With DFT (PBEsol), we obtain for ordered Cd0.5Mg0.5Se (R3m) a C33 of 77.49 GPa, a C44 of 13.02 GPa, an isotropic Poisson ratio (VRH) of 0.362, a longitudinal wave velocity of the polycrystalline aggregate of 3.944 km/s, a transverse sound velocity vt of the polycrystalline aggregate of 1.832 km/s and an elastic Debye temperature θD of 204.3 K. Calculations on ordered Ge0.25Si0.75 (P3m1) with DFT (PBEsol) yield a C33 of 200.9 GPa, a C44 of 46.10 GPa, an isotropic Poisson ratio (VRH) of 0.226, a Vickers hardness predicted by an empirical model of 8.871 GPa, a longitudinal wave velocity of the polycrystalline aggregate of 7.247 km/s and a transverse sound velocity vt of the polycrystalline aggregate of 4.312 km/s.